Computed values

initially clean anatase TiO₂(101) after adsorption of 5.2 HBr/nm² (1.16 nm² cell) was studied in HSE06//r²SCAN+rVV10, where its surface-modification-induced change in vacuum level relative to the electrostatic potential at the slab center equals 0.93 eV. H-terminated Si(111) (one H per top Si atom) with 5.2 HCl per nm² adsorbed (1.15 nm² cell) was studied in RPBE//r²SCAN+rVV10 (remark: a rebuilt layer, which a real surface needn't reach; r2SCAN+rVV10 missed its lab check on level shifts), where its surface-modification-induced change in vacuum level relative to the electrostatic potential at the slab center equals 0.62 eV.